r²SCAN+rVV10 run on C4H16In2N2Sb2Se7 (C2/c) finished: hole mass (along b) = 1.5 m_e, hole mass (along a) = 2.0 m_e, hole mass (normal to the ab plane) = 31 m_e
HSE06 run on ErSeI (Pmmn, #59) (remark: 4f levels left out) finished: theoretical band gap = 2.99 eV
r²SCAN+U run on LiVH₂P₂O₈ (P2₁2₁2, #18) finished: hole mass (along c) = 2.2 m_e, hole mass (along b) = 4.1 m_e, hole mass (along a) = 4.8 m_e
r2SCAN run on SnMgY₂C (P4/mmm, #123) finished: volume = 21.4 Å³ per atom
r2SCAN run on Mo₄ThRb₄O₁₆ (C2/c, #15) finished: distance to the next valence band = 0.00 eV
r2SCAN run on LaCr4N4 (I4/m) finished: unscreened plasma energy of free electrons = 2.59 eV, least unscreened plasma energy over polarisations = 0.81 eV, lowest plasmon = 14.10 eV, interband onset = 0.40 eV, sunlight absorbed by an opaque piece = 52 %, daylight through a 10 nm film = 31 %
r2SCAN run on Er2Fe2Si2C (C2/m) finished: mean Bader basin volume (Er) = 14.9 Å³, mean Bader basin volume (Fe) = 13.2 Å³, mean Bader basin volume (Si) = 18.7 Å³, mean Bader basin volume (C) = 12.7 Å³
r2SCAN run on AuNi₆Sc₁₂ (Im3̄, #204) finished: elastic constant (C11) = 120 GPa, elastic constant (C12) = 64.3 GPa, elastic constant (C44) = 28.2 GPa
r2SCAN run on RhCrV (P4/nmm, #129) finished: reflectance (450 nm) = 60 %, reflectance (550 nm) = 60 %, reflectance (633 nm) = 61 %, reflectance (650 nm) = 61 %
r2SCAN run on Ca2Pd2Au3 (C2/m) finished: elastic constant (C11) = 118 GPa, elastic constant (C12) = 60.2 GPa, elastic constant (C13) = 65.2 GPa, elastic constant (C22) = 136 GPa, elastic constant (C23) = 89.5 GPa, elastic constant (C33) = 145 GPa
r2SCAN run on Fe₉Ti₂Sc (R3̄m, #166) finished: net magnetic moment = 1.46 μB per atom
r2SCAN run on Ca4Mg2Zn3 (C2/m) finished: resistivity times mean free path along worst axis = 21.7 ×10⁻¹⁶ Ω m²
r2SCAN run on Hf₁₅SiO₃₂ (P1, #1) finished: mean electron effective mass = 2.70 electron masses
r2SCAN run on SnInY (Cmcm, #63) finished: plasma frequency = 4.68 eV, rms Fermi velocity = 6.32 ×10⁵ m/s, resistivity times mean free path = 16.1 ×10⁻¹⁶ Ω m², lowest plasma frequency = 3.82 eV, highest plasma frequency = 5.96 eV, resistivity times mean free path along best axis = 10.8 ×10⁻¹⁶ Ω m²
r2SCAN run on Cs₂SiTeSeS (C2/m, #12) finished: r2SCAN gap without the coupling = 2.51 eV
r²SCAN+U+rVV10 run on MnHgF₂ (R3̄m, #166) finished: electrons per atom (filled shells, Hg 5d) = 10, band centre from the Fermi level (filled shells, Hg 5d) = -6.14 eV, electrons per atom (filled shells, Mn 3d) = 5.1, band centre from the Fermi level (filled shells, Mn 3d) = -4.71 eV, electrons per atom (filled shells, F 2p) = 5.7, band centre from the Fermi level (filled shells, F 2p) = -7.28 eV
r2SCAN run on InMg₂Ca (Pmmn, #59) finished: states at the Fermi level = 0.35 per eV per atom
r2SCAN run on Pt₆PdU (P4/mmm, #123) finished: mean Bader charge (U) = 1.80 e, mean Bader charge (Pd) = 0.10 e, mean Bader charge (Pt) = -0.32 e
r²SCAN+rVV10 run on Sr2PdSi (R3m) finished: daylight through a 10 nm film = 59 %, width of hyperbolic range = 0.17 eV, mean interband ε2 from 800 to 2500 nm = 29
r2SCAN run on Al₂Pd₉Ti (P4/mmm, #123) finished: volume = 14.6 Å³ per atom
r²SCAN+rVV10 shifted to the HSE06 gap run on C10H10N4O6 (Fdd2) finished: onset of direct absorption at 1 per μm = 3.44 eV, theoretical onset above band gap = 0.05 eV, onset of direct absorption at 10 per μm = 4.75 eV, direct absorption at 589 nm = 0.00 per μm, efficiency of an ideal solar cell 0.5 μm thick by direct absorption = 1.2 %
r2SCAN run on Rh₄ScB₄ (P4₂/nmc, #137) finished: mean interband ε2 from 800 to 2500 nm = 32
r2SCAN run on Ru₅FeTi₄ (P4/mmm, #123) finished: mean Bader charge (Ti) = 1.45 e, mean Bader charge (Fe) = 0.52 e, mean Bader charge (Ru) = -1.26 e
r2SCAN run on MnFeCuGe2 (Pmma) finished: resistivity times mean free path along worst axis = 22.3 ×10⁻¹⁶ Ω m², spin polarisation of current = 63 %